TASK predicts that V_O defect in the interface region of a-HfO2 on a-SiO2 (within non-crystalline HfO2, 2.0 Å from interface no. 1) (remark: one site in one model; the defect moves or rebonds away from this site; a lower structure may be missing; the same calculation in HSE06 missed its lab check) has an ε(+2/0) − E_VBM, a-HfO2 of 3.58 eV.